Simulation summary

* rhombohedral LaAlO3 in R-3c, Si on Al's site, in its lowest form at each charge: HSE06 (remark: rough, as the host's stress is far from linear; it may have changed its form; not checked against measurements) ΔE_form (-2% biaxial strain, (001) plane, q = +1, EF at VBM) -143 meV
* monoclinic HfO₂, magnesium-for-hafnium substitution adjacent to an interstitial hydrogen atom (Mg_Hf–Hᵢ), minimum-energy configuration at every charge state: HSE06 (remark: the pair may not be bound; it may have changed its form; not checked against measurements) ΔE_form (-2% biaxial strain, (001) plane, q = -3, EF at VBM) 318 meV
* monoclinic Ga₂O₃, carbon-for-oxygen substitution adjacent to an interstitial hydrogen atom (C_O–Hᵢ), minimum-energy configuration at every charge state: HSE06 (remark: a charge isn't stable at this strain; not checked against measurements) ΔE_form (-2% biaxial strain, (001) plane, q = +1, EF at VBM) 573 meV
* β-Si₃N₄, phosphorus-for-silicon substitution adjacent to an interstitial oxygen atom (P_Si–Oᵢ), minimum-energy configuration at every charge state: HSE06 (remark: the supercell may bias an open shell's anisotropy; a charge isn't stable at this strain; not checked against measurements) strain-induced shift in formation energy under -2% in-plane biaxial strain on (001), charge state q = 0 402 meV
* α-MoSi2 in I4/mmm, Si on Mo's site: PBEsol (remark: it may have changed its form; not checked against measurements) formation energy relative to the unstrained crystal at -2% biaxial strain in the (001) plane 214 meV
* monoclinic ZrO₂ in No. 14, interstitial hydrogen atom (Hᵢ), minimum-energy configuration at every charge state: HSE06 (remark: it may have changed its form; not checked against measurements) ΔE_form (-2% biaxial strain, (001) plane, q = -1, EF at VBM) 159 meV